According to r²SCAN, monoclinic Pd2PSb2Br (P21, No. 4) has a formation energy per atom of -0.33 eV/atom.